Crystal; Space group; Case; Theory; Remark; Result
AlBi2FeO6; Pmm2, No. 25; +2% equibiaxial strain in (001), other strain components zero; DFT (LDA); "not the ground state; doubtful"; directional harmonic mean hole mass ⟨1/mh*⟩⁻¹ 3.058 m0
HfZrO4; R-3m; at 6 GPa; DFT-PBEsol; -; "a-axis lattice constant 3.546 Å; unit cell dimension c 17.37 Å; density 8.789 g/cm3; mean nearest-neighbour distance 2.167 Å; minimum first-shell coordination distance d_min of O 2.163 Å; longest O–X distance (X = first-shell neighbor) 2.180 Å"
BiInLaRh2; I4mm, No. 107; -; DFT-PBEsol; -; volume 22.4 A^3/atom
Ba3O9SnTi2; Cmmm, No. 65; +1.5% equibiaxial strain in (010), other strain components zero; SevenNet-0 (machine-learned potential); -; "elastic strain energy 6.881 meV atom⁻¹; average in-plane stress (σxx + σyy)/2 (tensile > 0) 5.190 GPa"
HfO2; P4_2/nmc, No. 137; -2.4% equibiaxial strain in (100); DFT-PBEsol; -; "elastic strain energy 13.93 meV atom⁻¹; average in-plane stress (σxx + σyy)/2 (tensile > 0) -8.707 GPa"
O6Si2Zr; C2, No. 5; -; DFT-PBEsol; -; volume 15.7 A^3/atom
SSe5Sn3; R3, No. 146; +0.75% equibiaxial strain in (0001); PBE+D3(BJ); -; volume 25.2 A^3/atom
CoLi6Sn2; P-62m, No. 189; -; DFT-PBEsol; -; net magnetic moment μ 0.09 μ_B/atom
Li7O6Ti; R3, No. 146; -; DFT-PBEsol; -; "density 2.580 g/cm3; mean nearest-neighbour distance 1.906 Å; a-axis lattice constant 5.527 Å; unit cell dimension c 14.04 Å; average of the 6 shortest interatomic distances from the Ti site 1.976 Å"
S4TaW; -; free-standing 2D crystal, lattice fixed to that of TaWSe4; DFT-PBE; -; E_vac − EF 5.93 eV
body-centered cubic Ag; -; -; DFT-PBE; -; "DOS within ~0.2 eV of EF 0.287 states/eV per atom; Fermi velocity averaged over the Fermi surface 13.73 10⁵ m/s; stiffness matrix element C11 82.77 GPa; stiffness matrix element C12 91.40 GPa; stiffness matrix element C44 53.57 GPa"
Al2InN4Y; R3m, No. 160; -; DFT-PBEsol; -; directional harmonic mean hole mass ⟨1/mh*⟩⁻¹ 0.651 m0
Hf2KLaO6; Fm-3m, No. 225; -; DFT-PBE; -; "a-axis lattice constant 8.256 Å; density 7.449 g/cm3; mean nearest-neighbour distance 2.235 Å"
GeO4Te; Cmmm, No. 65; at 5 GPa; DFT (LDA); -; computed band-gap energy 0.37 eV
anti-Ruddlesden–Popper As2Ba4O; -; +2.4% equibiaxial strain in (100), other strain components zero; PBE+D3(BJ); -; computed band-gap energy 0.63 eV
NV; P6_3/mmc, No. 194; -0.5% equibiaxial strain in (0001); RPBE; -; "DOS within ~0.2 eV of EF 0.355 states/eV per atom; Fermi velocity averaged over the Fermi surface 2.789 10⁵ m/s"
ordered Ge0.25Si0.75O2; P2/m, No. 10; +1% equibiaxial strain in (001); GLLB-SC; -; computed band-gap energy 5.74 eV
Ir3Co7; P3m1; at 10 GPa; DFT-r2SCAN; -; net magnetic moment μ 1.35 μ_B/atom
Cd2MgO6Zn3; C222, No. 21; -; DFT-PBE; -; bulk modulus B0 113 GPa
1T-Te2Ti; P-3m1, No. 164; -; PBE+SOC; -; "DOS within ~0.2 eV of EF 0.493 states/eV per atom; Fermi velocity averaged over the Fermi surface 4.309 10⁵ m/s"
AlCoNi2; R-3m, No. 166; -; EAM (force field); doubtful: it relaxed to a cell whose proportions differ from the given one's by over 8%; lowest q = 0 optical phonon frequency ν_opt (minus sign if imaginary) 83.98 cm^-1
ordered AlP0.75Sb0.25; Amm2, No. 38; -; DFT-r2SCAN; -; enthalpy of formation -0.55 eV atom⁻¹
C3Hf2NZr2; R-3m, No. 166; -; SevenNet-l3i5 (machine-learned potential); -; volume 12.7 A^3/atom
AlBi2O6Ru; P4/mmm, No. 123; at 8 GPa; DFT-r2SCAN; -; "DOS within ~0.2 eV of EF 0.202 states/eV per atom; spin polarization P close to the Fermi level -63.15 %; maximum site-projected spin moment 0.689 μB"
C6GePb3; Cm, No. 8; -; WC; doubtful: it includes the strain energy of another functional's geometry; enthalpy of formation 0.94 eV atom⁻¹
orthorhombic perovskite BaO3Ti; -; +1.5% equibiaxial strain in (010); DFT-PBEsol; doubtful; directional harmonic mean hole mass ⟨1/mh*⟩⁻¹ 1.221 m0
ordered AgCl0.8Br0.2; I4/mmm, No. 139; -; DFT-PBEsol; without LO-TO splitting; highest-frequency Γ mode without LO–TO splitting 193 cm^-1
ordered Si2.5Ge0.5P4; Pm, No. 6; -; DFT-r2SCAN; doubtful: so small a gap may close between the k-points; computed band-gap energy 0.07 eV
ordered YSc0.5In1.5N3; C2, No. 5; +1.6% axial strain in the [001] direction; DFT-PBEsol; -; volume 13.1 A^3/atom
AlZr3; Pm-3n, No. 223; -; WC; -; enthalpy of formation -0.26 eV atom⁻¹
ordered GeSe0.25S0.75; Pm, No. 6; -; LDA (VWN); -; me* 0.26 m0
AlO6ScY2; R3, No. 146; -; DFT-HSE06; -; computed minimum vertical band gap 6.500 eV